First-principles data

Zr3Al4C6 (R-3m); r2SCAN; mean Zr Bader volume: 11.5 Å³; mean Al Bader volume: 4.3 Å³; mean C Bader volume: 17.8 Å³
Y4Pt3Au (Pmm2); r2SCAN; Im ε_inter at ħω = 0.5 eV: 43; Im ε_inter at ħω = 0.75 eV: 44; Im ε_inter at ħω = 1 eV: 29; Im ε_inter at ħω = 1.25 eV: 26; Im ε_inter at ħω = 1.5 eV: 16; Im ε_inter at ħω = 2 eV: 8.8
Na3Y(CO3)3 (Ama2); r2SCAN shifted to the HSE06 gap; threshold energy for direct absorption of 1 per micrometer: 7.19 eV; calculated E_onset − Eg: 0.27 eV; threshold energy for direct absorption of 10 per micrometer: 7.75 eV; direct absorption coefficient at 589 nm: 0.00 per μm; limiting efficiency of a 0.5-micrometre-thick solar cell based on the direct absorption spectrum: 0.0 %
V3S2 (I4/mmm); r2SCAN+rVV10; shear modulus μ: 56.5 GPa; Young's modulus of elasticity: 130 GPa; Poisson ratio: 0.15; ρ: 4.83 g/cm3; hydrostatic bulk modulus: 48.7 GPa; AU: 3.8